DFT-r2SCAN gives TcNiSi2 (space group C2) a net spin moment of 0.00 μB/atom.
r2SCAN+rVV10 gives Ir₂OS₃ (space group Pnma) a net spin moment of 0.00 μB/atom.
r2SCAN+rVV10 predicts that Y₂TiO₅(O₂) (space group P1̄) has a heat of formation of -3.02 eV atom⁻¹.
DFT-r2SCAN predicts that GeV4S8 (space group F-43m) has an average volume per atom of 18.1 Å3/atom.
r2SCAN+rVV10 gives Ag₂CdGeTe₄ (space group P4̄2m) a heat of formation of -0.14 eV atom⁻¹.
DFT-r2SCAN predicts that NbMn4Si2 (space group P42/mnm) has an average volume per atom of 13.4 Å3/atom.
r2SCAN+U gives NaFeMoO5 (space group P3m1) a heat of formation of -1.90 eV atom⁻¹.
PBEsol+DMFT at 600 K with a fixed double counting gives ScCrSi (space group P4/nmm) (double counting: fixed, bands: pbesol, kelvin: 600) a magnetic-ion PDOS normalized to the total DOS at the poorer DMFT gap edge (0 when the gap is absent or determined by a wide band) of 0.00 %.
r2SCAN+rVV10 predicts that BiNbSbSe₆ (space group C2) has an average volume per atom of 26.9 Å3/atom.
DFT-r2SCAN gives La6VN (space group P21/m) a maximum magnetic moment on an individual atom of 0.17 Bohr magnetons, a spontaneous magnetization of 0.00 T, an abs((N_↑ − N_↓)/(N_↑ + N_↓)) at E_F of 1 % and an energy by which FM order is favored over the best competing order of 6 meV per magnetic atom.
r2SCAN+U gives Cu₂Th₂O₇ (space group Fd3̄m) an average volume per atom of 12.8 Å3/atom.
DFT-r2SCAN predicts that Co₅Ni (space group P6̄2m) has a maximum magnetic moment on an individual atom of 1.91 Bohr magnetons, a spontaneous magnetization of 1.75 T, an abs((N_↑ − N_↓)/(N_↑ + N_↓)) at E_F of 69 % and an energy by which FM order is favored over the best competing order of 144 meV per magnetic atom.
DFT-HSE06 gives PdTiO3 (space group Cmmm) a computed minimum direct band gap of 1.14 eV, a computed E_gap with SO coupling of 0.80 eV, a density of 6.00 g/cm³ and an E_hull (compound itself excluded from the hull) of 160 meV/atom.
DFT-HSE06 predicts that betaII-lithium manganese orthosilicate has a net spin moment of 0.00 μB/atom.
r2SCAN+rVV10 gives Mn₂GeSe₅ (space group P1̄) a net spin moment of 1.00 μB/atom.
r2SCANh predicts that YCoHfN₃ (space group Pmmn) has a net spin moment of 0.00 μB/atom.